cubic InNbO₃ (space group Fd3̄m) was studied in HSE, where its ΔE_f equals -2.13 eV atom⁻¹.

orthorhombic Sc₂SbS (space group Pnma) was studied in r²SCAN, where its K_0 equals 83 GPa.

triclinic Al₄SiO₈ (space group P1̄) was studied in r²SCAN, where its G-modulus equals 102 GPa and its Young modulus equals 258 GPa.

InGeSe3 (space group R-3) was studied in HSE, where its calculated direct gap E_g^dir equals 1.82 eV.

CaCu5-type SrPt₅ (101̄0) was studied in r²SCAN+rVV10, where its workfunction equals 3.32 eV.

Within r²SCAN+rVV10, RbBa2P5O15 (space group Pc) is found to have a G-modulus of 22 GPa and a Young modulus of 58 GPa.

orthorhombic AgMg₂InS₄ (space group Pmn2₁) (temperature: 600, bands: hse06, carriers: electrons, doping: 19) was studied in strained cells' stresses (r²SCAN), where its longitudinal elastic constant c_l (input to AMSET) equals 82 GPa.

Within r²SCAN, Ba2BiIrO6 (space group R-3) is found to have a ΔE_f of -1.90 eV atom⁻¹.

Within r²SCAN, the (101) surface of chalcopyrite CuAlSe2 (space group I-42d) is found to have a specific surface energy of 0.48 J/m2.

Within HSE06, of the electrons alone, at long wavelengths, BaY2O4 (space group Pnma) is found to have a birefringence Δn of 0.026 and an optical index n of 1.952.

monoclinic Ca₃Mn₂WO₉ (space group P2₁/c) was studied in r²SCAN+U (remark: the magnetic order is undecided), where its total magnetic moment per atom equals 0.53 μB/atom.

Within HSE, orthorhombic ZnAlAsSe (space group Pmm2) is found to have a volume of 23.1 Å3/atom.

Within r²SCAN, orthorhombic La₄Te₃ (010) (space group Cmmm) is found to have a specific surface energy of 0.48 J/m2.

Within r²SCAN+rVV10, trigonal Bi₂In₂Se₅ (011̄2) (space group P3̄m1) is found to have a specific surface energy of 0.53 J/m2.

Within r²SCAN, YBiO4 (space group P21/c) is found to have a ΔE_f of -2.21 eV atom⁻¹.

GeSeS (space group P21/c) was studied in r²SCANh, where its static dielectric constant ε_0 equals 6.4.

Within r²SCAN, monoclinic Li₇W₅O₁₆ (space group Cm) is found to have a G-modulus of 62 GPa and a Young modulus of 158 GPa.

Within r²SCAN+rVV10, the (102) surface of MgAl2SnAs4 (space group I-42m) is found to have a specific surface energy of 0.86 J/m2.

Within r²SCAN, tetragonal Li₄IrO₅ (space group I4/m) is found to have a calculated energy band gap of 0.64 eV.

BaCaBr4 (space group P2/c) was studied in PBEsol, with the gap widened to HSE06's, where its high-frequency dielectric constant with the band gap corrected to the HSE06 value equals 3.0 and its static dielectric constant with the band gap corrected to the HSE06 value equals 7.5.

orthorhombic ZnAlAsS (space group I2₁2₁2₁) was studied in r²SCAN, where its G-modulus equals 38 GPa and its Young modulus equals 97 GPa.

Within r²SCAN, rhombohedral Y₄SbSe₃ (space group R3̄m) is found to have a density of 5.85 g cm⁻³, a signed distance to the hull of all other phases (positive above) of 13 meV per atom, a cohesive energy of 5.18 eV atom⁻¹ and a Fermi-level density of states of 0.45 per eV per atom.

Within r²SCAN, orthorhombic Ca₃Ga₄O₉ (110) (space group Cmm2) is found to have an ionization energy of 5.90 eV.

Within r²SCAN+U, monoclinic MgNiAs₂O₇ (space group P2₁/c) is found to have a G-modulus of 52 GPa and a Young modulus of 135 GPa.